DFT results

scalar-relativistic MP2 gives an isolated pair of neutral Pd and Hg atoms (lowest electronic state found, spin-unrestricted) (remark: unlike r2SCAN's) a net number of unpaired spins (1 Å apart) of 0.00 and a net number of unpaired spins (1.2 Å apart) of 4.
HSE gives V_O in amorphous In-Ga-Zn-O (In:Ga:Zn = 3:1:1 at. ratio) (168-atom model no. 7, E_F = E_CBM, chemical potential from ½O2) (remark: a learned potential made the glass; not checked against measurements; the highest saddle's energy is only estimated; corrected for the glass's own relaxation) a lowest formation energy plus long-range migration barrier (charge +2) of 2.44 eV.
r2SCAN ΔSCF predicts that an O atom (neighbours Ga at 1.85 Å (which has 4 O), Zn at 1.96 Å (4 O), In at 2.18 Å (5 O), Ga at 2.34 Å (4 O); 2.41 Å from the defect) at an O vacancy holding one H (charge +1; as H on metal; the missing O was bonded to 1 In, 1 Ga and 2 Zn; nearest metals Ga at 1.9 Å, Zn at 2.0 Å, In at 2.3 Å, Zn at 2.6 Å and Ga at 3.5 Å) in amorphous InGaZnO4 of low density (5.53 g/cm³) (remark: not checked against measurements; a learned potential made the glass; without the cell's charged background, about 0.2 eV higher per unit of positive charge) has a core-level O 1s binding-energy shift (relative to its element's mean in the defect-free film) of 0.08 eV.
HSE06 ΔSCF on r2SCAN+rVV10 geometries predicts that a C atom (bonded to 3 H and N; C-N 1.44 Å) of gaseous N,N'-dimethyl-2,4-pentanediimine (enamine) (Hnacnac) (molecule in isolation) has a core-level C 1s binding energy (from the vacuum level, calibrated to one measured line) of 291.59 eV and a core-level C 1s binding-energy shift (relative to C bonded to 4 H in gaseous CH4) of 0.75 eV.
harmonic transition-state theory on r2SCAN+rVV10//rev-vdW-DF2 predicts that the dissociation of adsorbed H2O into adsorbed OH and H on Cl-precovered Rh(111) (7.0 Cl atoms per nm²) (A = 1.01 nm²) (remark: the same calculation in rev-vdW-DF2 missed its lab check on clean surfaces' barriers; the slab's lower magnetic state isn't used) has a log10 of the forward rate constant in s⁻¹ (200 °C) of -1.8, a log10 of the forward rate constant in s⁻¹ (300 °C) of 0.9, a log10 of the forward rate constant in s⁻¹ (400 °C) of 2.8, a log10 of the backward rate constant in s⁻¹ (300 °C, per site at unit coverages) of 8.8 and a log10 of the reaction probability per collision from the gas (300 °C, if the layer doesn't block it) of -9.7.
one-shot HSE06 on r2SCAN+rVV10 orbitals and geometries predicts that a free-standing (110) slab of tetragonal (P42/nmc) HfO2 with 5 cation layers (indexed with a = 3.6 Å, b = 3.6 Å, c = 5.2 Å, no adsorbates, symmetry imposed) (remark: this method missed its lab check; keeps its phase only while its symmetry is held; the k-mesh can miss a band edge) has an ionisation energy (from the bulk band edge, mean of both faces) of 8.99 eV.
PBEsol ΔSCF on HSE06 geometries gives a Si atom (bonded to 4 O at 1.53 to 1.70 Å; 1.5 Å from the defect's centre; 4.0 Å into the amorphous SiO2 from the interface) at an O dangling bond (backed by one Si) (charge -1; 5.5 Å into the amorphous SiO2 from the interface) in a stack of SiO2 on Si(001) under 1.5% biaxial tension (remark: atoms' shifts narrowly missed their lab check; one small model of the interface; the frozen core made Si's shifts 12% too large in test molecules) a core-level Si 2p binding-energy shift (relative to the same atom without the defect) of -2.56 eV, an initial-state part of the Si 2p shift (relative to the same atom without the defect) of -2.46 eV and a final-state (screening) part of the Si 2p shift (relative to the same atom without the defect) of -0.10 eV.
r2SCAN+rVV10 gives the reaction Si-O + HCl → Si-Cl + H-O of one molecule with one Si-O bond in amorphous SiO2 with one OH group to six Si (modelled as Si36O75H6) (at one 1.6 Å bond picked as typical, with the attacked Si bonded to 4 O, and the leaving O to 2 Si at an angle of 150° to the bond) (remark: this method missed its lab check on reaction energies; the glass is a bond-switching model) a free energy of reaction (each gas at 1 bar, 25 °C) of 1.03 eV, a free energy of reaction (each gas at 1 bar, 400 °C) of 1.60 eV and a free energy of reaction (each gas at 1 bar, 900 °C) of 2.32 eV.
ωB97M-V/C-PCM//B3LYP-D4 with no outer waters gives the aqueous-phase ligand exchange [Ni(H2O)6]²⁺ + C6H6NO6³⁻ → [Ni(C6H6NO6)(H2O)2]⁻ + 4 H2O (ligand, in any protonation state: nitrilotriacetate) (remark: the same calculation in ωB97M-V/SMD missed its lab check) a log10 of the binding constant at 25 °C of 42.0.
RPBE//rev-vdW-DF2 gives the elementary step CCN* + * → C2* + N* on Mo3Si(110) with Si termination an activation barrier from the adsorbed reactant of 1.34 eV.
r2SCAN+rVV10 gives the reaction [C5H7O2]* + MoO2Cl2 → Cl* + [C5H7O2]MoO2Cl* at a full inhibitor layer of acetylacetone (enol) (bound by Hacac → C5H7O2* + ½ H2; 2.7 per nm²) on Co(0001) (clean surface) (supercell area of 1.47 nm²) (remark: not checked against measurements) a reaction energy (from the separated reactants to the adsorbed products) of -0.53 eV.
r2SCAN+rVV10 predicts that a 3-atom Sn cluster on Mo(110) (lowest form found, unreacted with the surface) (remark: this method missed its lab check) has a binding energy per atom against isolated adatoms (positive if bound) of 0.12 eV, an energy to detach one atom as an isolated adatom of 0.15 eV and a binding energy per atom against free atoms (positive if bound) of 4.77 eV.
B3LYP-D4/C-PCM gives the second transition state in the aqueous oxidation of the Si-Si bond of Si(SiH3)2(OH)-SiH3 (a cluster model of silicon) by H2O2 (3 further explicit waters, etchant at 1 mol/L, multistep oxidation; at this point: Si-O forms, Si-Si breaks, O-O breaks and 3 H transfers) a Si-Si distance (bond to the leaving group) of 2.488 Å and a magnitude of the imaginary frequency of 251 cm-1.
HSE06 on r2SCAN geometries (VASP) gives substitutional Mg on the Ga sublattice at an anti-phase boundary on (110) in GaAs (F-43m, no. 216) (with an in-plane translation away from the ideal structure, q = -1) (remark: not checked against measurements; the reference site may not be converged) a segregation energy (on the site nearest the fault plane, negative if bound) of 0.619 eV and a segregation energy (on the lowest site near the fault, negative if bound) of -0.099 eV.
B2GP-PLYP-D3(BJ)//ωB97X-D3(BJ) gives the gas-phase dissociative electron attachment e⁻ + SiCl4 → SiCl3⁻ + Cl (remark: not checked against measurements) a thermochemical threshold energy at 0 K of 1.75 eV.
r2SCAN+rVV10 on rescaled rev-vdW-DF2 geometries predicts that nitrogen outdiffusion at the copper (111) surface (2.0 N atoms/nm², from the most stable subsurface site within 2.15 Å of the surface to the most stable surface site) has an overall barrier (without zero-point energy) of 0.42 eV.
DLPNO-CCSD(T)/CBS//B3LYP-D4 plus ωB97M-V/SMD solvation predicts that the aqueous Ga(OH)2(H2O)-PH2 + OH⁻ reaction (Ga–P cleavage, GaP cluster model) (1 further explicit water, etchant at 1 mol/L, hydrolysis) (remark: this method missed its lab check; includes the metal's uptake of water; the metal may hold too few waters; with so few waters the separated reactants lie too high, so the etchant seems too reactive) has a Gibbs energy of the reactant complex relative to the separated reactants (25 °C) of -77.7 kJ/mol, a Gibbs energy of the first transition state relative to the separated reactants (Ga-O forms and Ga-P breaks, 25 °C) of 27.6 kJ/mol, a Gibbs energy of the intermediate relative to the separated reactants (with the bond broken and no new group other than water on the metal, 25 °C) of 1.4 kJ/mol and a Gibbs energy of the product complex relative to the separated reactants (25 °C) of -91.2 kJ/mol.
HSE06 ΔSCF predicts that an O atom (bonded to 3 Al at 1.77 to 1.86 Å; 3.3 Å from the defect's centre; 2.4 Å into the amorphous Al2O3 from the interface) at an O vacancy with added 2 H (charge +2; 0.9 Å into the amorphous InGa3Zn2O8 from the interface) in a stack of amorphous Al2O3/amorphous InGa3Zn2O8 heterostructure (remark: atoms' shifts narrowly missed their lab check; one small model of the interface; includes a wider rearrangement of the stack; includes this model's interface dipole) has a core-level O 1s binding-energy shift (relative to the mean line inside the amorphous InGa3Zn2O8 without the defect) of 1.51 eV.
r2SCAN-D4//ωB97X-D3(BJ) predicts that the gas-phase dissociative ionization e⁻ + RhCp(SMe2) → RhCp⁺ + Me2S + 2 e⁻ (remark: not checked against measurements; a ground state's spin is unsure) has a thermochemical threshold energy at 0 K of 8.04 eV.
PBEsol ΔSCF on r2SCAN+rVV10 geometries predicts that a C atom (in CH3AlCl; bonded to 3 H and Al) of the adsorbed product of the step O-H* + AlMe2Cl → O-AlMeCl* + CH4 on hydroxylated α-Al2O3 (0001) facet with bridge-bonded OH at a surface concentration of 15.3/nm² (coverage = 0.73/nm2) (remark: its lab check passed, but had no case like this; the product may have lower forms) has a core-level C 1s binding energy (from the vacuum level of the adsorbate-free surface, calibrated to one measured line) of 287.34 eV.
r²SCAN predicts that Li5In4 (P-3m1, no. 164) (after r2SCAN structural relaxation) has a ballistic conductance per area (across the (0001) plane) of 0.316 ×10¹⁵ S/m², a ballistic conductance per area (across the (10-10) plane) of 0.305 ×10¹⁵ S/m², a ballistic conductance per area (across the (11-20) plane) of 0.307 ×10¹⁵ S/m² and a ballistic conductance per area (across the (10-11) plane) of 0.303 ×10¹⁵ S/m².
HISS predicts that an O vacancy near the interface of amorphous HfO2 on monolayer WSe2 (3.5 Å into the amorphous HfO2 from interface 2, at a site bonded to 4 Hf) (remark: one site in one model; not converged with the cell's size; a lower structure may be missing; the same calculation in HSE06 missed its lab check) has an effective correlation energy U (charge +1) of -0.75 eV.
PBEsol + harmonic transition-state theory on rescaled r2SCAN geometries and vibrations predicts that O_{i} diffusion in Ni2Si (Pnma, no. 62) (fastest diffusion direction [010], 1 bar O2, dilute limit assumed, compound formation neglected) (remark: not checked against measurements) has a log10 of the permeability in atoms/(m s) (100 °C) of 2.5, a log10 of the permeability in atoms/(m s) (400 °C) of 9.1 and a log10 of the permeability in atoms/(m s) (800 °C) of 12.2.
r2SCAN+rVV10 predicts that the etch step (*Ge)2(*SiH)SiF + HF(g) + H2O(g) → (*Ge)(*SiH)SiF2 + *GeH + H2O(g) (HF breaking the Si-Ge back bond, with H2O as the proton's relay; Ge in place of two of the site's Si neighbours) on Si(100) 2×1 with both atoms of every dimer bearing one H (cell area 1.18 nm²) has a zero-point correction to the co-adsorption energy of both molecules before reaction of 0.18 eV and a zero-point correction to the reaction energy (from the separated reactants to the separated products) of 0.01 eV.